DFT results

When In4Te3 (Pnnm) is measured, the band gap is 0.48 eV (In4Se3 type, orthorhombic, direct). Calculations on In4Te3 (space group Pnnm) with DFT-LDA yield a calculated band gap of 0.07 eV. When BAs (F-43m) is measured, the band gap is 1.81 eV (cubic). Calculations on cubic BAs (space group F-43m) with HSE06 hybrid DFT yield a calculated band gap of 1.82 eV. Calculations on NaYTe4O10 (space group P42/nbc) (on the r2SCAN structure) with HSE06 hybrid DFT yield a calculated band gap of 4.50 eV. Experiment gives CdS (P63mc) a band gap of 2.4 eV (295 K). Calculations on wurtzite CdS (space group P63mc) with AM05 yield a calculated band gap of 1.19 eV. In experiments on Rh2O3 (R-3c), the optical gap is 1.22 eV (Rh2O3-I, corundum, indirect, weak transition near 830 nm, reflectance). Calculations on corundum-type Rh2O3 (geometry optimized with r2SCAN) with DD-r²SCANH with spin-orbit coupling yield a calculated band gap of 1.68 eV. With revPBE, we obtain for NaCl-type KH a calculated band gap of 3.62 eV. As measured, CuLaOS (P4/nmm) has a band gap of 3.1 eV (ZrCuSiAs type). With an optimally tuned hybrid with spin-orbit coupling, we obtain for CuLaOS (space group P4/nmm) (geometry optimized with r2SCAN) a calculated band gap of 3.17 eV. Experimentally, LiCl (Fm-3m) has a band gap of 9.4 eV (NaCl structure). Calculations on rock-salt LiCl (space group Fm-3m) (geometry optimized with r2SCAN) with r²SCANh yield a calculated band gap of 7.99 eV.